{"formula": "TiN(111) with a mixed O/OH termination (O:OH = 2:1) filling all sites of the next N layer", "case": "surface O atom (bonded to 3 Ti; level with the adsorbate-free surface's top heavy atom) beside reacted O2 (turned into HO2 (with H from the slab, on Ti)), areal coverage of 1.08 per square nanometer", "xc": "r²SCAN+rVV10", "remark": "an idealized termination; other products may be lower", "shortest bond length O-Ti [Å]": 1.84, "longest bond length O-Ti [Å]": 2.04}